Relaxed structures from a DFT study of Rh(Me-amd)(CO)2 adsorbed on Rh(111) precovered with 11.4 Al per nm²

They can include metastable forms and reference structures, such as a clean host or a free molecule. Learned potentials proposed many of the starting structures, and made any amorphous part.

A slab (Al18C6H9N2O2Rh101), relaxed in rev-vdW-DF2 with the first 50 atoms held:
138
Lattice="13.4753 0 0 -6.7377 11.67 0 0 0 27.5" pbc="T T F"
Rh 0 1.556 6
Rh 2.695 1.556 6
Rh 5.39 1.556 6
Rh 8.085 1.556 6
Rh 10.78 1.556 6
Rh -1.347 3.89 6
Rh 1.348 3.89 6
Rh 4.043 3.89 6
Rh 6.738 3.89 6
Rh 9.433 3.89 6
Rh -2.695 6.224 6
Rh 0 6.224 6
Rh 2.695 6.224 6
Rh 5.39 6.224 6
Rh 8.085 6.224 6
Rh -4.043 8.558 6
Rh -1.347 8.558 6
Rh 1.348 8.558 6
Rh 4.043 8.558 6
Rh 6.738 8.558 6
Rh -5.39 10.892 6
Rh -2.695 10.892 6
Rh 0 10.892 6
Rh 2.695 10.892 6
Rh 5.39 10.892 6
Rh 1.348 0.778 8.2
Rh 4.043 0.778 8.2
Rh 6.738 0.778 8.2
Rh 9.433 0.778 8.2
Rh 12.128 0.778 8.2
Rh 0 3.112 8.2
Rh 2.695 3.112 8.2
Rh 5.39 3.112 8.2
Rh 8.085 3.112 8.2
Rh 10.78 3.112 8.2
Rh -1.347 5.446 8.2
Rh 1.348 5.446 8.2
Rh 4.043 5.446 8.2
Rh 6.738 5.446 8.2
Rh 9.433 5.446 8.2
Rh -2.695 7.78 8.2
Rh 0 7.78 8.2
Rh 2.695 7.78 8.2
Rh 5.39 7.78 8.2
Rh 8.085 7.78 8.2
Rh -4.043 10.114 8.2
Rh -1.347 10.114 8.2
Rh 1.348 10.114 8.2
Rh 4.043 10.114 8.2
Rh 6.738 10.114 8.2
Rh -2.689 9.33 10.347
Rh 2.708 9.336 10.347
Rh 5.398 9.335 10.341
Rh 2.695 0.004 10.35
Rh 10.767 0 10.377
Rh -1.351 2.339 10.384
Rh 1.343 2.347 10.386
Rh 4.048 2.344 10.358
Rh 6.726 2.336 10.356
Rh 9.427 2.335 10.353
Rh 0.006 4.662 10.368
Rh 2.69 4.675 10.382
Rh 5.391 4.664 10.369
Rh 8.077 4.674 10.358
Rh 10.773 4.676 10.354
Rh -4.037 6.991 10.364
Rh -1.344 7.004 10.38
Rh 1.352 7.003 10.368
Rh 4.037 7.008 10.375
Rh 6.733 6.987 10.357
Rh -0.004 9.334 10.374
Rh 8.084 9.333 10.352
Rh -1.334 11.667 10.361
Rh 1.35 11.661 10.382
Rh 6.733 11.666 10.379
Rh 8.083 1.553 12.548
Rh 9.431 3.897 12.545
Rh -4.04 8.571 12.541
Rh 1.375 8.567 12.546
Rh -2.708 10.879 12.541
Rh 5.369 1.547 12.639
Rh 2.672 1.553 12.553
Rh -1.366 3.9 12.601
Rh 4.01 3.907 12.604
Rh 6.734 3.891 12.643
Rh 0.024 6.205 12.569
Rh 5.362 6.246 12.601
Rh -1.347 8.555 12.631
Rh 4.072 8.588 12.566
Rh 6.724 8.574 12.553
Rh 2.712 10.87 12.648
Rh 5.381 10.884 12.596
Rh -0.008 1.557 12.656
Rh 10.742 1.559 12.673
Rh 1.347 3.913 12.741
Rh -2.702 6.213 12.66
Rh 2.692 6.237 12.691
Rh 8.074 6.244 12.656
Rh -5.38 10.88 12.677
Rh 0.013 10.895 12.682
Al -1.266 6.848 14.547
Al 2.777 7.948 14.49
Al 0.16 9.255 14.548
Al 9.114 0.633 14.588
Al 11.977 0.646 14.635
Al 1.486 0.817 14.617
Al 6.808 2.232 14.59
Al 3.85 2.368 14.554
Al -0.095 3.172 14.612
Al 10.666 3.309 14.59
Al 8.211 4.644 14.596
Al 5.242 4.75 14.578
Al -4.022 7.178 14.581
Al 6.554 7.162 14.587
Al -3.81 9.966 14.582
Al 6.627 9.961 14.591
Al -1.485 11.542 14.574
Al 1.498 5.506 14.741
N 3.285 7.674 16.297
N 2.635 5.43 16.387
Rh 0.203 7.473 16.371
H 3.53 9.754 16.382
H 1.853 3.51 16.712
C 3.249 6.489 16.937
C 3.744 8.873 17.008
C 2.508 4.23 17.223
H 4.833 8.863 17.188
H 3.478 3.729 17.385
C -0.404 5.984 17.388
C -0.171 9.038 17.391
O -0.914 5.157 18.02
H 3.213 9.008 17.964
O -0.512 9.917 18.064
H 2.051 4.457 18.2
C 3.899 6.358 18.287
H 4.4 5.387 18.383
H 4.638 7.146 18.459
H 3.139 6.418 19.085

A slab (Al18C6H9N2O2Rh101), relaxed in rev-vdW-DF2 with the first 50 atoms held:
138
Lattice="13.4753 0 0 -6.7377 11.67 0 0 0 27.5" pbc="T T F"
Rh 0 1.556 6
Rh 2.695 1.556 6
Rh 5.39 1.556 6
Rh 8.085 1.556 6
Rh 10.78 1.556 6
Rh -1.347 3.89 6
Rh 1.348 3.89 6
Rh 4.043 3.89 6
Rh 6.738 3.89 6
Rh 9.433 3.89 6
Rh -2.695 6.224 6
Rh 0 6.224 6
Rh 2.695 6.224 6
Rh 5.39 6.224 6
Rh 8.085 6.224 6
Rh -4.043 8.558 6
Rh -1.347 8.558 6
Rh 1.348 8.558 6
Rh 4.043 8.558 6
Rh 6.738 8.558 6
Rh -5.39 10.892 6
Rh -2.695 10.892 6
Rh 0 10.892 6
Rh 2.695 10.892 6
Rh 5.39 10.892 6
Rh 1.348 0.778 8.2
Rh 4.043 0.778 8.2
Rh 6.738 0.778 8.2
Rh 9.433 0.778 8.2
Rh 12.128 0.778 8.2
Rh 0 3.112 8.2
Rh 2.695 3.112 8.2
Rh 5.39 3.112 8.2
Rh 8.085 3.112 8.2
Rh 10.78 3.112 8.2
Rh -1.347 5.446 8.2
Rh 1.348 5.446 8.2
Rh 4.043 5.446 8.2
Rh 6.738 5.446 8.2
Rh 9.433 5.446 8.2
Rh -2.695 7.78 8.2
Rh 0 7.78 8.2
Rh 2.695 7.78 8.2
Rh 5.39 7.78 8.2
Rh 8.085 7.78 8.2
Rh -4.043 10.114 8.2
Rh -1.347 10.114 8.2
Rh 1.348 10.114 8.2
Rh 4.043 10.114 8.2
Rh 6.738 10.114 8.2
Rh 2.698 0.004 10.336
Rh 4.045 2.341 10.331
Rh 5.391 4.659 10.344
Rh 6.74 6.997 10.341
Rh 9.433 6.997 10.344
Rh -5.375 9.346 10.323
Rh 6.739 2.328 10.377
Rh 9.422 2.33 10.359
Rh 12.118 2.332 10.391
Rh 1.343 2.352 10.371
Rh 0.008 4.669 10.377
Rh 2.688 4.689 10.397
Rh 8.079 4.673 10.353
Rh 10.779 4.667 10.35
Rh -1.352 7.01 10.358
Rh 1.36 7.009 10.401
Rh 4.029 6.986 10.39
Rh -2.673 9.328 10.354
Rh 0.021 9.323 10.416
Rh 2.69 9.331 10.385
Rh 5.383 9.328 10.377
Rh -1.33 11.662 10.354
Rh 1.341 11.667 10.382
Rh 4.04 11.662 10.368
Rh 6.729 11.666 10.391
Rh 2.672 1.561 12.532
Rh -4.05 8.57 12.541
Rh 6.78 8.588 12.521
Rh -2.715 10.889 12.526
Rh 5.353 1.563 12.59
Rh 8.083 1.576 12.632
Rh 10.751 1.561 12.626
Rh -1.374 3.903 12.626
Rh 4.014 3.89 12.553
Rh 6.73 3.908 12.643
Rh 9.427 3.894 12.551
Rh -2.731 6.215 12.583
Rh -0.006 6.226 12.553
Rh 5.417 6.235 12.554
Rh 8.076 6.247 12.619
Rh 4.086 8.519 12.613
Rh -5.365 10.893 12.64
Rh 2.718 10.892 12.597
Rh 0.001 1.573 12.662
Rh 1.341 3.919 12.687
Rh -1.362 8.546 12.651
Rh 1.421 8.525 12.729
Rh -0.011 10.895 12.704
Rh 5.378 10.891 12.703
Rh 2.774 6.221 13.032
Al 3.757 2.428 14.548
Al 5.173 4.786 14.524
Al -1.439 6.832 14.533
Al 5.734 7.664 14.498
Al 8.241 0.047 14.562
Al 1.518 0.816 14.609
Al 12.013 0.777 14.63
Al 6.668 2.345 14.608
Al 10.605 3.18 14.572
Al 8.2 4.69 14.582
Al 9.333 7.166 14.574
Al -0.022 9.253 14.574
Al 3.72 9.832 14.575
Al -3.712 9.92 14.586
Al 6.827 10.055 14.626
Al -1.562 11.664 14.556
Al -0.078 3.167 14.661
Al 0.941 5.56 14.692
C 3.103 6.308 14.931
Rh 1.893 7.663 15.638
O 3.987 5.699 15.657
N 0.645 9.555 16.304
N 3.035 9.978 16.275
C 1.704 10.628 16.333
H -0.854 8.498 17.329
H 4.628 9.114 17.336
H 9.078 0.697 17.45
C 1.943 7.001 17.376
H 7.325 0.435 17.479
C -0.177 9.348 17.507
C 3.764 9.767 17.529
C 1.56 11.591 17.51
H -0.8 10.229 17.735
H 4.148 10.714 17.948
H 3.141 9.28 18.297
O 1.947 6.572 18.449
H 0.432 9.112 18.394
H 1.654 11.101 18.493

A slab (Al18C6H9N2O2Rh101), relaxed in rev-vdW-DF2 with the first 50 atoms held:
138
Lattice="13.4753 0 0 -6.7377 11.67 0 0 0 27.5" pbc="T T F"
Rh 0 1.556 6
Rh 2.695 1.556 6
Rh 5.39 1.556 6
Rh 8.085 1.556 6
Rh 10.78 1.556 6
Rh -1.347 3.89 6
Rh 1.348 3.89 6
Rh 4.043 3.89 6
Rh 6.738 3.89 6
Rh 9.433 3.89 6
Rh -2.695 6.224 6
Rh 0 6.224 6
Rh 2.695 6.224 6
Rh 5.39 6.224 6
Rh 8.085 6.224 6
Rh -4.043 8.558 6
Rh -1.347 8.558 6
Rh 1.348 8.558 6
Rh 4.043 8.558 6
Rh 6.738 8.558 6
Rh -5.39 10.892 6
Rh -2.695 10.892 6
Rh 0 10.892 6
Rh 2.695 10.892 6
Rh 5.39 10.892 6
Rh 1.348 0.778 8.2
Rh 4.043 0.778 8.2
Rh 6.738 0.778 8.2
Rh 9.433 0.778 8.2
Rh 12.128 0.778 8.2
Rh 0 3.112 8.2
Rh 2.695 3.112 8.2
Rh 5.39 3.112 8.2
Rh 8.085 3.112 8.2
Rh 10.78 3.112 8.2
Rh -1.347 5.446 8.2
Rh 1.348 5.446 8.2
Rh 4.043 5.446 8.2
Rh 6.738 5.446 8.2
Rh 9.433 5.446 8.2
Rh -2.695 7.78 8.2
Rh 0 7.78 8.2
Rh 2.695 7.78 8.2
Rh 5.39 7.78 8.2
Rh 8.085 7.78 8.2
Rh -4.043 10.114 8.2
Rh -1.347 10.114 8.2
Rh 1.348 10.114 8.2
Rh 4.043 10.114 8.2
Rh 6.738 10.114 8.2
Rh 4.045 2.327 10.342
Rh 5.393 4.664 10.343
Rh 8.069 4.679 10.341
Rh 2.686 9.347 10.349
Rh -0.004 0.007 10.41
Rh 2.7 0.005 10.355
Rh 5.396 0.001 10.363
Rh 10.791 0.007 10.376
Rh 1.339 2.34 10.392
Rh 6.74 2.33 10.366
Rh 9.437 2.33 10.361
Rh 12.126 2.33 10.411
Rh -2.69 4.665 10.357
Rh 0.002 4.656 10.37
Rh 2.687 4.662 10.352
Rh -1.343 7.004 10.369
Rh 1.335 7.004 10.354
Rh 4.048 7.001 10.359
Rh 6.736 7.002 10.363
Rh 9.435 6.994 10.36
Rh -2.695 9.334 10.367
Rh 0 9.331 10.376
Rh 5.399 9.349 10.386
Rh 8.081 9.33 10.358
Rh 1.349 11.667 10.363
Rh 4.044 3.916 12.53
Rh 9.402 3.906 12.506
Rh 2.701 6.215 12.546
Rh 4.047 8.558 12.546
Rh 2.698 1.571 12.572
Rh 5.376 1.577 12.64
Rh 8.087 1.572 12.587
Rh 1.364 3.913 12.627
Rh 6.721 3.909 12.613
Rh -2.712 6.217 12.601
Rh -0.002 6.193 12.615
Rh 5.382 6.212 12.624
Rh 8.056 6.239 12.616
Rh 1.363 8.549 12.635
Rh 6.716 8.537 12.628
Rh -4.059 8.563 12.596
Rh -1.367 8.555 12.619
Rh -5.372 10.873 12.585
Rh -2.71 10.887 12.595
Rh -0.005 10.895 12.632
Rh 2.723 10.904 12.596
Rh 10.744 1.569 12.686
Rh -1.378 3.91 12.656
Rh 5.388 10.89 12.726
Rh 0.026 1.565 12.812
Al 3.854 2.545 14.545
Al 10.52 3.319 14.525
Al 8.251 0.09 14.569
Al 1.623 0.743 14.604
Al 12.025 0.783 14.621
Al 6.771 2.38 14.605
Al 0.03 3.357 14.563
Al 8.079 4.707 14.565
Al 3.913 5.329 14.563
Al 1.441 6.807 14.553
Al -1.364 6.866 14.572
Al 9.387 7.067 14.559
Al 5.272 7.728 14.569
Al -0.024 9.292 14.602
Al 2.901 9.362 14.558
Al 6.823 9.985 14.624
Al -1.469 11.662 14.592
Al -3.695 9.883 14.652
N 12.047 1.241 16.493
N 0.058 3.047 16.455
H 1.385 4.674 16.493
Rh -5.136 10.731 16.457
H 3.811 11.442 16.637
C -0.648 2.124 17.134
C 0.899 3.994 17.209
C 11.234 0.32 17.303
C 7.867 9.132 17.398
C 2.449 0.396 17.539
H 1.702 3.482 17.76
H 5.121 11.242 17.819
H 0.304 4.614 17.898
H 10.615 0.856 18.038
O 7.567 8.161 17.954
O 2.922 1.231 18.194
C -0.596 2.081 18.635
H -0.515 1.043 18.983
H 0.245 2.644 19.042
H 11.95 2.5 19.056

A slab (Al18C6H9N2O2Rh101), relaxed in rev-vdW-DF2 with the first 50 atoms held:
138
Lattice="13.4753 0 0 -6.7377 11.67 0 0 0 27.5" pbc="T T F"
Rh 0 1.556 6
Rh 2.695 1.556 6
Rh 5.39 1.556 6
Rh 8.085 1.556 6
Rh 10.78 1.556 6
Rh -1.347 3.89 6
Rh 1.348 3.89 6
Rh 4.043 3.89 6
Rh 6.738 3.89 6
Rh 9.433 3.89 6
Rh -2.695 6.224 6
Rh 0 6.224 6
Rh 2.695 6.224 6
Rh 5.39 6.224 6
Rh 8.085 6.224 6
Rh -4.043 8.558 6
Rh -1.347 8.558 6
Rh 1.348 8.558 6
Rh 4.043 8.558 6
Rh 6.738 8.558 6
Rh -5.39 10.892 6
Rh -2.695 10.892 6
Rh 0 10.892 6
Rh 2.695 10.892 6
Rh 5.39 10.892 6
Rh 1.348 0.778 8.2
Rh 4.043 0.778 8.2
Rh 6.738 0.778 8.2
Rh 9.433 0.778 8.2
Rh 12.128 0.778 8.2
Rh 0 3.112 8.2
Rh 2.695 3.112 8.2
Rh 5.39 3.112 8.2
Rh 8.085 3.112 8.2
Rh 10.78 3.112 8.2
Rh -1.347 5.446 8.2
Rh 1.348 5.446 8.2
Rh 4.043 5.446 8.2
Rh 6.738 5.446 8.2
Rh 9.433 5.446 8.2
Rh -2.695 7.78 8.2
Rh 0 7.78 8.2
Rh 2.695 7.78 8.2
Rh 5.39 7.78 8.2
Rh 8.085 7.78 8.2
Rh -4.043 10.114 8.2
Rh -1.347 10.114 8.2
Rh 1.348 10.114 8.2
Rh 4.043 10.114 8.2
Rh 6.738 10.114 8.2
Rh 2.7 0.003 10.336
Rh 4.045 2.336 10.323
Rh 5.386 4.667 10.343
Rh 6.737 7.001 10.347
Rh 8.085 9.33 10.344
Rh -0.001 0.002 10.395
Rh 8.092 0.001 10.384
Rh -1.348 2.335 10.403
Rh 1.341 2.342 10.367
Rh 6.745 2.329 10.377
Rh 9.428 2.334 10.365
Rh -2.691 4.663 10.368
Rh 0.004 4.66 10.387
Rh 2.682 4.668 10.39
Rh 8.081 4.671 10.353
Rh -4.036 7.002 10.364
Rh -1.349 7.002 10.368
Rh 1.339 6.995 10.361
Rh 4.037 6.991 10.38
Rh -2.693 9.338 10.363
Rh 0.007 9.338 10.373
Rh 2.687 9.35 10.361
Rh 5.398 9.337 10.377
Rh -1.34 11.667 10.367
Rh 4.045 11.665 10.363
Rh 2.679 1.563 12.516
Rh 4.037 3.907 12.54
Rh 10.766 1.548 12.593
Rh 5.359 1.575 12.612
Rh 6.712 3.919 12.59
Rh 9.408 3.906 12.555
Rh -2.726 6.21 12.589
Rh 0.001 6.221 12.619
Rh 5.388 6.23 12.607
Rh 8.053 6.242 12.599
Rh 1.359 8.538 12.579
Rh 6.734 8.547 12.609
Rh -4.074 8.572 12.597
Rh -1.358 8.568 12.628
Rh 4.051 8.55 12.558
Rh -5.378 10.879 12.565
Rh -2.716 10.911 12.6
Rh 0.01 10.903 12.64
Rh 5.393 10.883 12.644
Rh 0.02 1.555 12.734
Rh 8.09 1.58 12.66
Rh -1.356 3.904 12.679
Rh 1.329 3.881 12.726
Rh 2.69 6.226 12.674
Rh 2.733 10.893 12.675
Al 3.796 2.469 14.523
Al 10.564 3.173 14.507
Al -1.393 6.859 14.526
Al 2.814 9.177 14.544
Al 5.332 0.025 14.611
Al 8.28 0.1 14.613
Al 1.687 0.647 14.562
Al 11.971 0.676 14.601
Al 6.668 2.439 14.578
Al 8.052 4.706 14.552
Al 4.148 5.305 14.572
Al 1.285 5.549 14.6
Al 9.316 7.055 14.575
Al 5.335 7.788 14.58
Al 0.078 9.249 14.593
Al -2.879 9.434 14.592
Al 6.893 10.036 14.58
Al -0.098 3.124 14.734
N 0.606 4.461 16.168
O 9.008 0.677 16.384
Rh 11.631 2.182 16.538
H 2.42 3.402 16.515
C 9.956 1.387 16.655
C -0.437 5.003 16.994
C 1.654 3.936 17.096
N -1.495 4.289 17.216
H 0.738 6.79 17.326
C -0.5 1.242 17.549
H 2.152 4.754 17.64
H -2.914 5.806 17.655
C -0.14 6.279 17.742
H -0.987 6.977 17.719
H 1.208 3.232 17.815
O 0.222 0.567 18.149
H 10.105 4.149 18.141
C -2.54 4.856 18.076
H 0.06 6.044 18.803
H -2.153 5.049 19.091

A slab (Al18C6H9N2O2Rh101), relaxed in rev-vdW-DF2 with the first 50 atoms held:
138
Lattice="13.4753 0 0 -6.7377 11.67 0 0 0 27.5" pbc="T T F"
Rh 0 1.556 6
Rh 2.695 1.556 6
Rh 5.39 1.556 6
Rh 8.085 1.556 6
Rh 10.78 1.556 6
Rh -1.347 3.89 6
Rh 1.348 3.89 6
Rh 4.043 3.89 6
Rh 6.738 3.89 6
Rh 9.433 3.89 6
Rh -2.695 6.224 6
Rh 0 6.224 6
Rh 2.695 6.224 6
Rh 5.39 6.224 6
Rh 8.085 6.224 6
Rh -4.043 8.558 6
Rh -1.347 8.558 6
Rh 1.348 8.558 6
Rh 4.043 8.558 6
Rh 6.738 8.558 6
Rh -5.39 10.892 6
Rh -2.695 10.892 6
Rh 0 10.892 6
Rh 2.695 10.892 6
Rh 5.39 10.892 6
Rh 1.348 0.778 8.2
Rh 4.043 0.778 8.2
Rh 6.738 0.778 8.2
Rh 9.433 0.778 8.2
Rh 12.128 0.778 8.2
Rh 0 3.112 8.2
Rh 2.695 3.112 8.2
Rh 5.39 3.112 8.2
Rh 8.085 3.112 8.2
Rh 10.78 3.112 8.2
Rh -1.347 5.446 8.2
Rh 1.348 5.446 8.2
Rh 4.043 5.446 8.2
Rh 6.738 5.446 8.2
Rh 9.433 5.446 8.2
Rh -2.695 7.78 8.2
Rh 0 7.78 8.2
Rh 2.695 7.78 8.2
Rh 5.39 7.78 8.2
Rh 8.085 7.78 8.2
Rh -4.043 10.114 8.2
Rh -1.347 10.114 8.2
Rh 1.348 10.114 8.2
Rh 4.043 10.114 8.2
Rh 6.738 10.114 8.2
Rh 2.698 0.002 10.343
Rh 4.047 2.333 10.334
Rh 6.732 2.337 10.349
Rh 2.693 4.668 10.346
Rh 5.39 4.668 10.343
Rh -2.688 9.331 10.349
Rh 2.69 9.332 10.342
Rh 8.082 9.333 10.349
Rh 0.002 0.014 10.4
Rh 5.403 -0.001 10.36
Rh 10.785 0.009 10.38
Rh -1.35 2.338 10.404
Rh 1.339 2.339 10.374
Rh 9.424 2.343 10.386
Rh -0.007 4.654 10.386
Rh 8.094 4.663 10.374
Rh 10.778 4.663 10.397
Rh -4.032 6.986 10.358
Rh -1.343 6.997 10.381
Rh 1.329 7.002 10.367
Rh 4.046 7 10.366
Rh 6.737 6.997 10.354
Rh 0.003 9.333 10.378
Rh 5.398 9.336 10.367
Rh 1.345 11.665 10.357
Rh 2.684 1.562 12.54
Rh 4.037 3.909 12.546
Rh -4.054 8.575 12.542
Rh 5.357 1.565 12.643
Rh 8.058 1.564 12.565
Rh 1.377 3.904 12.573
Rh 6.705 3.906 12.565
Rh -2.724 6.217 12.64
Rh 2.702 6.214 12.555
Rh 5.384 6.22 12.639
Rh 8.058 6.254 12.587
Rh 6.725 8.55 12.606
Rh -1.358 8.569 12.604
Rh 4.055 8.566 12.566
Rh -5.368 10.885 12.631
Rh -2.703 10.892 12.551
Rh -0.001 10.91 12.641
Rh 2.699 10.895 12.567
Rh 5.401 10.893 12.62
Rh 10.741 1.568 12.664
Rh -1.404 3.886 12.713
Rh 9.422 3.892 12.72
Rh -0.006 6.188 12.652
Rh 1.371 8.563 12.653
Rh 0.004 1.582 12.794
Al 6.758 2.378 14.543
Al 3.818 2.492 14.549
Al 0.104 3.529 14.54
Al 7.897 4.796 14.528
Al 9.077 0.615 14.557
Al 12.042 0.648 14.639
Al 1.568 0.795 14.608
Al 3.928 5.339 14.565
Al 1.455 6.849 14.565
Al -1.388 6.969 14.561
Al 9.31 7.164 14.55
Al 5.317 7.754 14.589
Al 0.01 9.352 14.599
Al 2.947 9.462 14.566
Al -3.736 9.929 14.586
Al 6.811 10.011 14.607
Al -1.478 11.624 14.594
Al 10.692 3.359 14.823
N 0.023 3.977 16.377
N -2.274 4.418 16.446
Rh 10.481 1.267 16.459
H 1.973 3.238 16.598
H 9.139 4.506 16.839
C -1.057 4.498 16.993
C 1.275 3.891 17.142
H 1.769 4.872 17.252
C 10.08 4.853 17.29
H 10.016 5.953 17.36
C 8.912 1.713 17.452
C 12.044 1.35 17.554
O 7.978 1.994 18.076
H 1.114 3.441 18.131
O -0.505 1.36 18.251
H 10.133 4.419 18.3
C -0.878 5.151 18.338
H 0.127 5.57 18.445
H -1.604 5.956 18.488
H -1.025 4.411 19.144

A slab (Al18C6H9N2O2Rh101), relaxed in rev-vdW-DF2 with the first 50 atoms held:
138
Lattice="13.4753 0 0 -6.7377 11.67 0 0 0 27.5" pbc="T T F"
Rh 0 1.556 6
Rh 2.695 1.556 6
Rh 5.39 1.556 6
Rh 8.085 1.556 6
Rh 10.78 1.556 6
Rh -1.347 3.89 6
Rh 1.348 3.89 6
Rh 4.043 3.89 6
Rh 6.738 3.89 6
Rh 9.433 3.89 6
Rh -2.695 6.224 6
Rh 0 6.224 6
Rh 2.695 6.224 6
Rh 5.39 6.224 6
Rh 8.085 6.224 6
Rh -4.043 8.558 6
Rh -1.347 8.558 6
Rh 1.348 8.558 6
Rh 4.043 8.558 6
Rh 6.738 8.558 6
Rh -5.39 10.892 6
Rh -2.695 10.892 6
Rh 0 10.892 6
Rh 2.695 10.892 6
Rh 5.39 10.892 6
Rh 1.348 0.778 8.2
Rh 4.043 0.778 8.2
Rh 6.738 0.778 8.2
Rh 9.433 0.778 8.2
Rh 12.128 0.778 8.2
Rh 0 3.112 8.2
Rh 2.695 3.112 8.2
Rh 5.39 3.112 8.2
Rh 8.085 3.112 8.2
Rh 10.78 3.112 8.2
Rh -1.347 5.446 8.2
Rh 1.348 5.446 8.2
Rh 4.043 5.446 8.2
Rh 6.738 5.446 8.2
Rh 9.433 5.446 8.2
Rh -2.695 7.78 8.2
Rh 0 7.78 8.2
Rh 2.695 7.78 8.2
Rh 5.39 7.78 8.2
Rh 8.085 7.78 8.2
Rh -4.043 10.114 8.2
Rh -1.347 10.114 8.2
Rh 1.348 10.114 8.2
Rh 4.043 10.114 8.2
Rh 6.738 10.114 8.2
Rh 2.701 -0.001 10.339
Rh 4.047 2.334 10.323
Rh 5.388 4.671 10.344
Rh 6.746 6.998 10.349
Rh -5.383 9.341 10.342
Rh 5.398 -0.001 10.366
Rh 8.081 0.004 10.368
Rh -1.343 2.337 10.384
Rh 1.329 2.329 10.38
Rh 6.746 2.333 10.377
Rh 9.431 2.333 10.372
Rh -2.695 4.667 10.357
Rh -0.009 4.655 10.387
Rh 2.696 4.675 10.363
Rh 8.092 4.661 10.376
Rh -4.04 7.005 10.375
Rh -1.354 7.008 10.353
Rh 1.345 7.018 10.366
Rh 4.049 6.992 10.36
Rh -2.697 9.337 10.377
Rh 0.01 9.331 10.393
Rh 2.689 9.349 10.354
Rh 5.387 9.334 10.376
Rh 4.058 11.661 10.388
Rh 6.717 11.662 10.406
Rh 2.685 1.571 12.524
Rh 4.039 3.904 12.549
Rh 4.036 8.513 12.539
Rh 6.743 8.529 12.525
Rh -5.389 10.927 12.55
Rh 10.807 1.548 12.562
Rh 5.347 1.579 12.623
Rh -1.373 3.898 12.645
Rh 1.339 3.901 12.632
Rh 6.713 3.915 12.582
Rh 9.452 3.919 12.614
Rh -2.701 6.208 12.579
Rh 0.012 6.227 12.562
Rh 2.69 6.211 12.61
Rh 5.393 6.206 12.632
Rh 8.069 6.229 12.626
Rh -1.359 8.542 12.648
Rh -2.718 10.906 12.588
Rh -0.018 10.89 12.644
Rh 2.708 10.906 12.571
Rh 8.083 1.583 12.666
Rh 1.389 8.547 12.676
Rh -4.081 8.576 12.683
Rh -0.024 1.541 12.793
Rh 5.391 10.802 12.866
Al 9.644 2.417 14.534
Al 5.425 7.837 14.478
Al 3.235 9.588 14.523
Al 7.713 9.592 14.521
Al 5.262 0.05 14.613
Al 8.128 0.018 14.555
Al 1.631 0.72 14.551
Al 3.699 2.543 14.573
Al 6.614 2.455 14.594
Al -0.009 3.243 14.603
Al 8.011 4.699 14.583
Al 4.079 5.345 14.582
Al 1.312 5.653 14.596
Al -1.317 6.671 14.577
Al 9.435 6.938 14.601
Al 0.05 9.178 14.605
Al -2.79 9.404 14.625
Al 11.818 0.664 14.674
Rh 5.694 9.998 15.945
N 10.382 1.217 15.962
C 9.366 0.104 16.219
N 3.26 10.383 16.248
H 11.732 2.552 16.91
C 6.541 11.332 17.008
C 5.96 8.512 17.076
C 10.901 1.883 17.19
H 3.241 8.508 17.213
H 8.132 1.439 17.379
C 2.879 9.531 17.394
C 8.546 0.422 17.468
H 1.783 9.467 17.512
H 0.947 11.416 17.559
H 10.129 2.495 17.68
O 0.365 0.248 17.836
H 11.286 1.15 17.913
O 6.173 7.717 17.891
H 3.316 9.88 18.343
H 9.121 0.369 18.407
